Simulation summary

## (11-20)-oriented RhRu surface (space group R-3m), 8.0 Å thick film
PBEsol results
N(E) within ~0.2 eV of E_F: 1.442 states/eV per atom

## (11-20)-oriented MgBaC₂O₆ surface (space group R-3m), 10.2 Å thick film
r2SCAN results
VBM depth below vacuum: 6.81 eV